First-principles data

compound & system & theory & remark & result \\
\hline
CH$_{3}$C(C)CH$_{2}$* dissociation to CH$_{2}$CC* + CH$_{3}$* on RuAl(100)-Al & - & RPBE//rev-vdW-DF2 & a stray imaginary mode, so a lower structure may lie near & activation barrier from the adsorbed reactant 1.51 eV \\
the reaction CCHCHCHC(C)CHC* → CCHC(C)CHCHCC* + H* on Ru(0001) precovered with 3.9 CO per nm² & 1.02 nm² cell & optB88-vdW//rev-vdW-DF2 & the same calculation in rev-vdW-DF2 missed its lab check on clean surfaces' barriers; the barrier may be too high, as the path starts above the reactants' lowest state & activation barrier from the adsorbed reactant 1.67 eV; reverse activation barrier from the separately adsorbed products 1.03 eV; energy of the transition state less that on the clean surface, both relative to the gas 0.28 eV \\
elementary step cyclo[C(CH$_{2}$CH$_{3}$)(SiI$_{3}$)CHCHCHCH]* → C5H4Et* + SiI$_{3}$* on the silicon-terminated NiSi$_{2}$(111) surface & - & rev-vdW-DF2 & this method missed its lab check & activation barrier from the adsorbed reactant 0.81 eV; energy of the transition state relative to the gas-phase reactant -0.27 eV \\
elementary step CH$_{3}$CCHC* + * → CH$_{2}$CCHC* + H* on θ-CuAl$_{2}$(001) with Al termination & - & optB88-vdW//rev-vdW-DF2 & the same calculation in rev-vdW-DF2 missed its lab check; the surface itself rearranges & activation barrier from the adsorbed reactant 1.02 eV \\
the reaction CC(CF3)O* → CF3CO* + C* on Ir(111) & - & optB88-vdW//rev-vdW-DF2 & the same calculation in rev-vdW-DF2 missed its lab check & activation barrier from the adsorbed reactant 0.65 eV \\
surface reaction CH$_{2}$CNHCH_ads → CH$_{2}$CNHC_ads + H_ads on CoSi(100), Co/Si termination & - & optB88-vdW//rev-vdW-DF2 & the same calculation in rev-vdW-DF2 missed its lab check & activation barrier from the adsorbed reactant 0.98 eV \\
elementary step CH$_{2}$C* → CH$_{2}$* + C* on Al$_{3}$Ti(110) with Al termination & - & rev-vdW-DF2 & this method missed its lab check; the saddle has no imaginary mode on a rigid slab & activation barrier from the adsorbed reactant 1.50 eV \\
the reaction Al(N(CH3)2)(C2H5)* → Al(N(CH3)2)* + C2H5* on Al-terminated γ-TiAl(110) & - & r2SCAN+rVV10//rev-vdW-DF2 & the same calculation in rev-vdW-DF2 missed its lab check; the slab's lower magnetic state isn't used & activation barrier from the adsorbed reactant 0.92 eV \\
the reaction CH2OH* → CHOH* + H* on Si/Ti-terminated Ti5Si3(0001) & - & r2SCAN+rVV10//rev-vdW-DF2 & the same calculation in rev-vdW-DF2 missed its lab check; run without spin, with rev-vdW-DF2's change with spin added; the program warned about an electronic state; the barrier may be too low, as DFT didn't follow the whole path & activation barrier from the adsorbed reactant 1.11 eV \\
the reaction AlHCl* → AlH* + Cl* on Ni(111) & - & optB88-vdW//rev-vdW-DF2 & the same calculation in rev-vdW-DF2 missed its lab check & activation barrier from the adsorbed reactant 0.11 eV \\
surface reaction SiH$_{3}$SiH$_{2}$(ad) → SiH$_{3}$(ad) + SiH$_{2}$(ad) on Si-terminated TiSi$_{2}$(021) (C49 phase, axis order a < c < b) & - & RPBE//rev-vdW-DF2 & - & activation barrier from the adsorbed reactant 0.47 eV \\
the reaction SiH2I* → SiHI* + H* on Si-terminated PtSi(011) (axes b < a < c) & - & r2SCAN+rVV10//rev-vdW-DF2 & the same calculation in rev-vdW-DF2 missed its lab check & activation barrier from the adsorbed reactant 0.62 eV \\